{"compound": "a-In-Ga-O (cation ratio In:Ga = 3:1)", "system": "In atom (bonded to 5 O; to 6 O without the defect; 2.50 Å from the defect) at an O vacancy (charge +2; the missing O was bonded to 4 In and 1 Ga; nearest metals Ga at 2.2 Å, In at 2.2 Å, In at 2.4 Å, In at 2.5 Å and In at 2.6 Å)", "method": "LAK on r2SCAN geometries", "remark": "such values missed their lab check, which had only other elements; a learned potential made the glass; includes a lasting rearrangement of the glass", "indium-115 quadrupolar coupling C_Q [MHz]": -67}
{"compound": "surface reaction Ti(CH3)Cl3_ads + H_ads → TiCl3_ads + CH4_ads on Si-terminated C54-TiSi2(111)", "method": "r2SCAN+rVV10//rev-vdW-DF2", "remark": "the same calculation in rev-vdW-DF2 missed its lab check", "activation energy Ea (reference: reactants adsorbed separately) [eV]": 0.85}
{"compound": "otherwise H-covered Si(001)-2×1, with its top layer of Ge", "system": "band of the rock of BH2 bonded to two Ge (mixed with the twist of BH2 bonded to two Ge; one mode per cell) at the reacting site after the step B2H6(g) → BH3* + BH3(g) (at the two atoms of one dimer (bare Ge and bare Ge)), 2.4 nm² cell", "method": "r2SCAN+rVV10", "remark": "the product may have lower forms", "harmonic frequency ω [cm^-1]": 616, "harmonic vibrational frequency upon H-to-D isotopic substitution [cm^-1]": 476}
{"compound": "cubic diamond (carbon)", "system": "substitutional Al impurity, charge +1, 2 unpaired electrons, no free-carrier scattering", "method": "r2SCAN + T-matrix and Boltzmann transport", "remark": "this method missed its lab check on dopants that give free carriers; leaves out scattering by the defect's spin or reorientation; rough, as its spin state depends on the k-points; sensitive to a small gap between the defect's levels", "phononic thermal conductivity at 300 K with 1 × 10¹⁷ defects per cubic centimeter [W m-1 K-1]": 2320, "300 K lattice thermal conductivity at a defect density of 1E18 cm-3 [W m-1 K-1]": 2170, "phononic thermal conductivity at 300 K with 1 × 10¹⁹ defects per cubic centimetre [W m-1 K-1]": 1500, "lattice heat conductivity for 1 × 10²⁰ defects per cubic centimetre at 300 K [W m-1 K-1]": 632, "lattice thermal conductivity at 300 K for a defect concentration of 1 × 10²¹ cm⁻³ [W m-1 K-1]": 225}
{"compound": "B–Au pair (neutral atoms, isolated)", "system": "lowest electronic state found, spin-unrestricted", "method": "scalar-relativistic r2SCAN", "net number of unpaired electrons at 0.5 Å": 2, "net number of unpaired electrons at 0.6 Å": 2, "net number of unpaired electrons at 0.7 Å": 0.00, "net number of unpaired electrons at 0.8 Å": 0.00, "net number of unpaired electrons at 0.9 Å": 0.00, "net number of unpaired electrons at 1 Å": 0.00}
{"compound": "orthorhombic HfMoGe", "space_group": "Pnma, orthorhombic", "system": "r2SCAN structure, axes b < a < c", "method": "HSE06 + Boltzmann transport with a constant mean free path", "remark": "not checked against measurements", "transverse orbital magnetoresistance Δρ/ρ at Bλ = 100 T nm (averaged over three axes) [%]": 2.7, "transverse orbital magnetoresistance Δρ/ρ at Bλ = 1000 T nm (averaged over three axes) [%]": 75, "three-axis-averaged longitudinal orbital magnetoresistance at Bλ = 100 T·nm [%]": 1.1, "three-axis-averaged longitudinal orbital magnetoresistance at Bλ = 1000 T·nm [%]": 21}
{"compound": "slab model of the orthorhombic Pca21 Hf0.5Zr0.5O2 (011) surface (free-standing, 12 cation layers)", "system": "polar axis c, Hf and Zr in alternate planes, with 1 × (F⁻ added on the positive face and O replaced by F on the negative face) per 37 Å² cell", "method": "r2SCAN+rVV10", "remark": "not checked against measurements", "cation layer 1 effective coordination number (layers numbered from the +P face)": 5.5, "cation layer 2 effective coordination number (layers numbered from the +P face)": 6.5, "cation layer 3 effective coordination number (layers numbered from the +P face)": 6.8, "cation layer 4 effective coordination number (layers numbered from the +P face)": 6.7, "cation layer 5 effective coordination number (layers numbered from the +P face)": 6.8, "cation layer 6 effective coordination number (layers numbered from the +P face)": 6.8}
{"compound": "pristine tungsten (110) substrate", "system": "Cl atom (bonded to 3 W of the surface) of the adsorbed product of the step SiH2Cl2 → SiH2Cl* + Cl*, coverage 0.88 per nm²", "method": "RPBE ΔSCF on r2SCAN+rVV10 geometries", "remark": "not checked against measurements; the product may have lower forms", "chemical shift of the chlorine 2p3/2 binding energy relative to chlorine bonded to silicon in SiH2Cl2 vapour, corrected by adding the work function of the adsorbate-free surface [eV]": -2.04}
{"compound": "elementary step Ru(C2H4)F4* + * → RuF4* + C2H4* on Al-terminated RuAl(100)", "method": "optB88-vdW//rev-vdW-DF2", "remark": "the same calculation in rev-vdW-DF2 missed its lab check; only an estimate, as no saddle converged", "Ea from the adsorbed reactant [eV]": 0.99}
{"compound": "wurtzite AlN co-doped with Li (4.17% of cation sites) and Ta (4.17% of cation sites)", "system": "stress-free, one quasi-random Al44Li2Ta2N48 cell, single domain", "method": "DFT (r2SCAN)", "remark": "not checked against measurements", "second-order elastic constant C11 [GPa]": 372, "second-order elastic constant C12 [GPa]": 134, "second-order elastic constant C13 [GPa]": 107, "second-order elastic constant C33 [GPa]": 329, "second-order elastic constant C44 [GPa]": 114}
{"compound": "Ge in place of one Ru atom 0.3 Å below the Ru(10-11) surface", "method": "r2SCAN+rVV10 on rescaled rev-vdW-DF2 geometries", "remark": "the same calculation in rev-vdW-DF2 missed its lab check on pure metals", "Ge_Ru defect formation energy with chemical potentials from solid Ge and solid Ru [eV]": -1.51, "energy of the impurity at this site relative to the same kind of site 4.4 Å deep (negative means more stable here) [eV]": -1.70}
{"compound": "Y_Hf at the 180° domain wall on (010) in polar orthorhombic Hf0.5Zr0.5O2 (space group Pca2_1)", "system": "with the tetragonal pattern kept and the polar layers in register, cations ordered in planes that alternate along c, at +1% biaxial strain across the polar axis, charge -1, defect at (0, 0, 0) of the non-polar parent's cell, one defect per 53 Å² of wall", "method": "r2SCAN on r2SCAN+rVV10 geometries", "remark": "not checked against measurements; uncorrected for its images' field, which can attract the wall", "defect binding energy at the domain wall, where positive values favour binding [eV]": 0.002, "abs(ΔE) between the two domains [eV]": 0.001}
{"compound": "pristine NiAl (110) facet", "system": "surface Ni atom (bonded to 6 Al and 4 Ni, and to C of the adsorbate; level with the adsorbate-free surface's top heavy atom) beside reacted Mo(CO)6 (split into C5MoO5 (on Al and Ni) and CO (on Ni)), coverage 1.08 per nm²", "method": "PBEsol ΔSCF on r2SCAN+rVV10 geometries", "remark": "its lab check passed, but had no case like this; other products may be lower", "binding energy of the Ni 2p3/2 photoemission line (zero at the Fermi level, calibrated using one measured line) [eV]": 853.68, "Ni 2p3/2 BE shift from the substrate signal [eV]": 0.81}
{"compound": "bond scission of adsorbed CH3C(O)N that gives CH3CN* and O* on copper (111)", "method": "harmonic transition-state theory on optB88-vdW//rev-vdW-DF2", "remark": "the same calculation in rev-vdW-DF2 missed its lab check on barriers", "log10(k1/s⁻¹), forward step, T = 200 °C": 2.1, "log10(k1/s⁻¹), forward step, T = 300 °C": 4.1, "log10(k1/s⁻¹), forward step, T = 400 °C": 5.4, "log10 of the reverse rate constant in s⁻¹ at 300 °C, per site at unit coverages": 9.5}
{"compound": "unsupported (100) nanosheet comprising 2 cationic layers of c-ZrO2 (Fm-3m)", "system": "bare, held to its symmetry", "method": "one-shot HSE06 on r2SCAN+rVV10 orbitals and geometries", "remark": "not checked against measurements; keeps its phase only while its symmetry is held; the k-mesh can miss a band edge", "electron affinity (EA) based on the bulk conduction band edge, averaged over the top and bottom surfaces [eV]": 4.10}
{"compound": "α-cristobalite SiO2(101) with 4.9 single silanols per nm²", "system": "band of the Si-O stretch of OH bonded to Si (mixed with the motion of the slab's own bonds; the 2nd highest in wavenumber of 3 such; one mode per cell) at the reacting site after the step O-H* + Si(nPr)(OMe)3 → O-Si(nPr)(OMe)2* + MeOH, 1.6 nm² cell", "method": "r2SCAN+rVV10", "remark": "such values missed their lab check in r2SCAN+rVV10; the product may have lower forms", "harmonic frequency ω [cm^-1]": 957, "harmonic vibrational frequency upon H-to-D isotopic substitution [cm^-1]": 957}
{"compound": "β-trisilicon tetranitride", "system": "substitutional Re on the Si site, net spin 2 μB at charge +1 and 1 μB at charge 0", "method": "hybrid DFT (HSE06)", "remark": "such energies were too low in their lab check", "vertical transition energy for radiative electron capture, initial charge state +1 [eV]": 2.99, "vertical optical ionization energy, electron to the conduction band, initial charge state 0 [eV]": 4.23, "Eem for hole capture at q = 0 (vertical, if radiative) [eV]": 1.54, "E_opt (vertical), hole photoionization to the valence band from charge +1 [eV]": 2.78}
{"compound": "interstitial H in amorphous In-Ga-Zn oxide (In:Ga:Zn = 1:4:1)", "system": "174-atom sample no. 3", "method": "DD-PBE0 + transition-state theory with r2SCAN prefactors", "remark": "a learned potential made the glass; the activation energy is too high, to judge by measurements", "Ea of defect diffusion in charge state +1, 100–400 °C [eV]": 1.30, "lg(D0 / cm² s⁻¹), charge state +1, Arrhenius fit over 100–400 °C": -1.8}
{"compound": "the gas-phase reaction SiCl3(CH2CH2CH3) + Si(OH)(NH2)3 → Si(NH2)3(OSiCl2(CH2CH2CH3)) + HCl", "system": "second reactant: a molecular model of a silanol on nitride; surface modeled: silicon nitride", "method": "ωB97M-V//ωB97X-D3(BJ)", "remark": "not checked against measurements", "reaction enthalpy ΔHr (298 K) [kJ mol⁻¹]": -43.4, "Gibbs free energy of reaction at 100 °C and 1 bar [kJ mol⁻¹]": -28.0, "Gibbs free energy of reaction at 200 °C and 1 bar [kJ mol⁻¹]": -22.9, "Gibbs free energy of reaction at 300 °C and 1 bar [kJ mol⁻¹]": -17.6, "Gibbs free energy of reaction at 400 °C and 1 bar [kJ mol⁻¹]": -12.2}
{"compound": "BP", "space_group": "F-43m", "system": "30° Shockley partial, Burgers vector 1/6⟨112⟩, line along ⟨110⟩, glide plane (111), core structure: glide set, with its core atoms paired along the line, dipole array with cores 15 Å apart", "method": "DFT (r2SCAN)", "remark": "not checked against measurements", "d_min(B-P) at the P core [Å]": 1.90, "longest B–P bond length in the P dislocation core [Å]": 2.08, "d(P-P) at the P core [Å]": 2.35}
{"compound": "gaseous ZrCl3I⁺", "system": "doublet, cation of: trichloroiodozirconium", "method": "ωB97X-D3(BJ)", "maximum Hirshfeld net spin (α − β) at any one chlorine centre": 0.10, "Hirshfeld spin population ρ_spin(I)": 0.89}
{"compound": "gaseous WOF4", "system": "name: tetrafluorooxotungsten", "method": "binary-encounter-Bethe (BEB) theory on Hartree-Fock orbitals with an ωB97M-V threshold", "remark": "not checked against measurements; Hartree-Fock's electronic state may differ from DFT's", "total electron ionization cross section at 200 eV [Å²]": 7.57, "total electron ionization cross section at 500 eV [Å²]": 5.11, "total electron ionization cross section at 1000 eV [Å²]": 3.28}
{"compound": "disordered RuO2 on Ru(0001) with an OH density of 3.8 nm⁻² (ruthenium native-oxide model)", "system": "reaction O-H* + Hf(NMe2)4 → O-Hf(NMe2)3* + HNMe2 (Hf(NMe2)4 = tetrakis(dimethylamido)hafnium), 1.57 nm² cell", "method": "rev-vdW-DF2//r2SCAN+rVV10", "remark": "r2SCAN+rVV10 missed its lab check on barriers; a structure isn't fully relaxed; includes a change of the surface's moments; includes a rearrangement of the surface; its electronic state is in doubt; one patch of a glass that a learned potential made", "ETS − EIS, with the adsorbed state as initial state (IS) [eV]": 0.22}
{"compound": "amorphous Al2O3 with 7.2 OH per nm²", "system": "reaction O-H* + RuO4 → O-RuO3(OH)*, 1.11 nm² cell", "method": "optB88-vdW//r2SCAN+rVV10", "remark": "r2SCAN+rVV10 missed its lab check on barriers; one patch of a glass that a learned potential made; other bonds change too; the slab has a lower form", "apparent activation energy relative to the separated reactants [eV]": 0.40}
{"compound": "fluorinated MgO(111), with 13.1 bridging F per nm²", "system": "surface O atom (bonded to 3 Mg, and to O of the adsorbate; 2.7 Å below the adsorbate-free surface's top heavy atom) beside adsorbed atomic O, coverage 1.09 per nm²", "method": "r2SCAN ΔSCF on r2SCAN+rVV10 geometries", "remark": "its lab check passed, but had no case like this; a bond of the surface opens", "O 1s core-level binding energy (CLBE, from the surface's pre-adsorption vacuum level, aligned to one measured peak) [eV]": 538.78, "O 1s BE shift from the substrate signal [eV]": 2.09, "O 1s core-level shift excluding final-state screening, relative to the same line of the substrate [eV]": 1.71, "relaxation contribution to the O 1s chemical shift with respect to the substrate peak [eV]": 0.38}
{"compound": "gaseous AlCl2(SH)", "system": "name: dichloro(sulfanyl)aluminium", "method": "ωB97X-D3(BJ)", "central atom–ligand distance d(Al–Cl) [Å]": 2.077, "distance between Al and S [Å]": 2.150, "chlorine–aluminum–chlorine angle [°]": 120, "narrowest Cl–Al–S angle [°]": 119, "θ_max(Cl–Al–S) [°]": 121}
{"compound": "aqueous Si–O scission in a Si(OH)3-OSiH3 cluster used to model SiO2 (H2O as the attacking species, ethylenediamine as the promoter)", "system": "3 further explicit waters, etchant at 1 mol/L, associative path", "method": "ωB97M-V/SMD//B3LYP-D4", "remark": "this method missed its lab check", "largest free energy barrier at 25 °C measured from the reactants or any preceding minimum [kJ mol⁻¹]": 48.8, "log10 of the reaction rate per bond in 1/s from the Eyring equation at 25 °C with 1 M etchant": 4.2, "log_10 of the per-bond second-order Eyring rate constant (M⁻¹ s⁻¹) at 25 °C in the dilute limit": 4.2}
{"compound": "an isolated pair of neutral As and Hg atoms", "system": "lowest electronic state found, classical scattering by the repulsive part of the potential, by centre-of-mass energy", "method": "scalar-relativistic r2SCAN", "remark": "not checked against measurements", "diffusion cross section at 100 eV [Å²]": 4.89, "diffusion cross section at 300 eV [Å²]": 3.21, "diffusion cross section at 1000 eV [Å²]": 1.83, "diffusion cross section at 3000 eV [Å²]": 1.01}
{"compound": "gaseous Al(OiPr)2", "system": "name: diisopropoxoaluminium", "method": "PBE0-D3(BJ)//ωB97X-D3(BJ)", "remark": "not checked against measurements", "vertical IE [eV]": 7.87, "adiabatic ionization potential with rearrangement of the cation [eV]": 6.52, "VEA [eV]": 0.98, "adiabatic electron affinity [eV]": 1.47, "anion vertical electron detachment energy (VEDE) [eV]": 1.88}
{"compound": "(3-dimethylaminopropyl)dimethylindium adsorbed on bare amorphous InGaZnO4", "system": "coverage 0.86 per nm², reacted: split into InC6H15N (on O) and CH3 (on In), 1 In-C bond opened", "method": "r2SCAN+rVV10", "remark": "not checked against measurements; one small patch, and a learned potential made the glass; other products may be lower", "E_ads for reactive adsorption from the gas phase (negative if exothermic) [eV]": -2.69}
{"compound": "bare TiN(100)", "system": "reaction Mo(NtBu)2(NMe2)2 → C12H29MoN4* + H* (by C-H scission, with the H going to the surface's N; Mo(NtBu)2(NMe2)2 = bis(tert-butylimido)bis(dimethylamido)molybdenum), 1.78 nm² cell, gas at 10 Pa", "method": "transition-state theory on optB88-vdW//r2SCAN+rVV10", "remark": "r2SCAN+rVV10 missed its lab check on sticking probabilities; other bonds change too; the product can fall back, so it assumes a further step that takes 1 s; the product is barely a minimum; with estimated vibrations", "log10(r_net / s⁻¹) per site at 150 °C, competing reactions neglected": -20.2, "log10(r_net / s⁻¹) per site at 250 °C, competing reactions neglected": -16.0, "log10(r_net / s⁻¹) per site at 350 °C, competing reactions neglected": -13.1, "log10(r_net / s⁻¹) per site at 450 °C, competing reactions neglected": -11.1}
{"compound": "bare Mo(110) versus amorphous Si3N4 with 4.3 NH2 and 4.3 NH per nm²", "system": "initial uptake of Mo(CO)6 after the inhibitor benzotriazole (100 Pa; a full layer wherever it stays), precursor at 10 Pa", "method": "transition-state theory on rev-vdW-DF2//r2SCAN+rVV10 (no better than guessing on published processes)", "remark": "this method missed its lab check on sticking probabilities; first steps on ideal surfaces, not a film's selectivity; one patch of a glass that a learned potential made; the limits are for a further step that takes 1 s or no time; the slab has a lower form; this approach missed its lab check on selectivity; uptake on Mo(110) is rough", "lower limit of the common logarithm of the Mo(110)-to-Si3N4 uptake-rate ratio at 250 °C": 14.3, "lower limit of the common logarithm of the Mo(110)-to-Si3N4 uptake-rate ratio at 350 °C": 9.6, "upper limit of log10(R_Mo(110)/R_Si3N4) for uptake at 250 °C": 17.7, "upper limit of log10(R_Mo(110)/R_Si3N4) for uptake at 350 °C": 15.2}